| Compound | System | Functional | Lowest Wiberg bond order from Cu to the ligand's O | Highest Wiberg bond order from Cu to the ligand's O | Minimum Cu–water Wiberg bond order | Maximum copper–water bond order (Wiberg) |
|---|---|---|---|---|---|---|
| [Cu(SO₃)(H₂O)₃] in water | square pyramidal, doublet, ligand bound by 2 O; ligand, in any protonation state: sulfite | ωB97M-V/SMD//B3LYP-D4 with no outer waters | 0.29 | 0.30 | 0.06 | 0.14 |